DFT results

At the DD-RSH-CAM level, a Ta-on-Mg antisite defect (Ta_{Mg}) in MgO6Ta2 (Pbcn, #60) shows a transition level ε(2-/3-) measured from the VBM of 6.25 eV and a transition level ε(2-/3-) measured down from the CBM of 0.88 eV.
According to r2SCAN+rVV10 with HSE06 band edges, Ta on Zr's site in 1T-ZrSe2 (P-3m1) has a transition level ε(+/0) measured from the VBM of 0.71 eV and a transition level ε(+/0) measured down from the CBM of 0.25 eV.
According to DD-RSH-CAM, interstitial Li in Cu3N (Pm-3m) has a transition level ε(+/0) measured from the VBM of 1.26 eV and a transition level ε(+/0) measured down from the CBM of 0.02 eV.
At the r²SCAN level, the Si-N pair (Si_{Hf}–N_{O}) in monoclinic HfO2 (P21/c, #14) (remark: some electrons of N_O–Si_Hf(-2) may be the host's own; some electrons of N_O–Si_Hf(-3) may be the host's own) shows a transition level ε(2-/3-) measured from the VBM of 4.77 eV.
According to r2SCAN+rVV10 with HSE06 band edges, Mg on Ga's site in GaAlSb2 (R3m) has a transition level ε(0/-) measured from the VBM of 0.03 eV and a transition level ε(0/-) measured down from the CBM of 1.02 eV.
According to r2SCAN+rVV10 with HSE06 band edges, the Rb self-interstitial (Rb_{i}) in As4Mg5Rb2 (Cmcm, #63) has a transition level ε(+/0) measured from the VBM of 2.09 eV and a transition level ε(+/0) measured down from the CBM of 0.02 eV.
At the r2SCAN+rVV10 with HSE06 band edges level, Ge on As's site in anorpiment (As2S3) (P-1) (site 2i at 0.06 0.14 0.33) shows a transition level ε(0/-) measured from the VBM of 0.98 eV and a transition level ε(0/-) measured down from the CBM of 1.66 eV.
According to PBE0, the N-La pair (N_{O}–La_{Zr}) in HfO4Zr (Pc, #7) (ordered mixed crystal) (remark: La_Zr–N_O(+4) has rearranged away from the named sites; La_Zr–N_O(+4) may not be converged) has a transition level ε(4+/2+) measured from the VBM of 1.67 eV.
According to HSE, interstitial Cr (Cr_{i}) in t-O2Zr (remark: further charges may be stable) has a transition level ε(+/0) measured from the VBM of 4.96 eV and a transition level ε(+/0) measured down from the CBM of 0.76 eV.
According to HSE, a Mg-on-Zr antisite defect (Mg_{Zr}) in MgN2Zr (I41/amd, #141) (remark: further charges may be stable) has a transition level ε(0/-) measured from the VBM of 0.00 eV, a transition level ε(0/-) measured down from the CBM of 1.60 eV, a transition level ε(-/2-) measured from the VBM of 0.01 eV and a transition level ε(-/2-) measured down from the CBM of 1.58 eV.
At the r2SCAN with HSE06 band edges level, an Al substitutional on Zr (Al_{Zr}) in O9Pb3Ti2Zr (Pmm2, #25) (remark: further charges may be stable) shows a transition level ε(0/-) measured from the VBM of 0.45 eV and a transition level ε(0/-) measured down from the CBM of 2.93 eV.
According to r²SCAN, the S-P pair (S_{C}–P_{C}) in 4H-CSi (remark: at or just beyond a band edge in HSE06) has a transition level ε(0/-) measured from the VBM of 2.79 eV.